DFT results

| Compound | Space group | System | Functional | Remark | Surface formation energy [J/m^2] |
|---|---|---|---|---|---|
| Li2Ga3N3H2 | R3m | (0001) surface | r²SCAN | - | 0.79 |
| RuTa₂O₆ (001) surface | No. 136 | - | r²SCAN | - | 1.74 |
| Na2BaO | P4/nmm | (112) surface | r²SCAN | - | 0.29 |
| ordered Cs₂Te₁.₅S₁.₅ (121) surface | No. 4 | - | r2SCAN+rVV10 | - | 0.30 |
| CaCoN (100) surface | No. 131 | - | r²SCAN | - | 1.55 |
| orthorhombic BeSiN2 | Pna21 | (320) surface | r²SCAN | may be polar | 2.80 |
| KNa₂As (331) surface | No. 225 | - | r2SCAN+rVV10 | - | 0.44 |
| NaFeS₂ (010) surface | No. 15 | - | r²SCAN | - | 0.16 |
| AlSbTe (101) surface | No. 62 | - | r2SCAN+rVV10 | - | 0.53 |
| ScHfNb₄ (01-12) surface | No. 164 | - | PBEsol | - | 1.93 |
| K₃TeSeSCl (10-1) surface | No. 6 | - | r2SCAN+rVV10 | - | 0.29 |
| palladium monotelluride (10-10) surface | No. 160 | - | r²SCAN | - | 0.51 |
| ordered Hg₀.₂₅Cd₀.₇₅Se₂ (2-1-13) surface | No. 148 | - | r2SCAN+rVV10 | - | 0.49 |
| monoclinic hafnium oxide (11-1) surface | - | - | r²SCAN | - | 1.26 |
| aluminum chloride (001) surface | No. 70 | - | r²SCAN | - | 0.12 |
| ScCoGa₂Al₁₁ (113) surface | No. 99 | non-spin-polarized | PBEsol | - | 1.24 |
| BaNiO2 | Cmcm | (010) surface, no spin | r2SCAN+U | - | 0.66 |
| Tl2ZnSiSe4 | I-42m | (110) surface | r²SCAN | - | 0.12 |
| ZrNb2W | Fm-3m | (111) surface | PBEsol | - | 2.51 |
| ordered W₀.₅Mo₀.₅ (113) surface | No. 65 | - | r²SCAN | - | 3.42 |
| ordered CsW₃Br₁.₅Cl₅.₅ (10-11) surface | No. 146 | - | r²SCAN | - | 0.09 |
| antimony telluroiodide (101) surface | No. 62 | - | r2SCAN+D4 | - | 0.16 |
| Ga2PSe | P-3m1 | (0001) surface | r2SCAN+rVV10 | - | 0.13 |
| Pd₅Zn₂In₂ (110) surface | No. 123 | - | r²SCAN | - | 1.09 |
| FeAlN₂ (112) surface | No. 115 | - | r²SCAN | - | 2.17 |
| Na₂VTe₂ (0001) surface | No. 166 | - | r2SCAN+rVV10 | - | 0.28 |
| Ag2Zr(PO4)2 | P-3 | (10-10) surface | r2SCAN+rVV10 | perhaps lowered by a distortion | 0.66 |
| LaHTe (20-21) surface | No. 187 | - | r²SCAN | - | 0.81 |
| half-Heusler ZrRhBi (100) surface | - | - | r²SCAN | may be polar | 1.73 |
| SrErS2 | R-3m | (0001) surface | r²SCAN | - | 0.94 |
| ordered Zr₀.₂₅Ti₀.₇₅ (210) surface | No. 59 | - | r²SCAN | - | 2.12 |
| K₅Sr₂O₂ (001) surface | No. 123 | differently terminated | r²SCAN | - | 0.13 |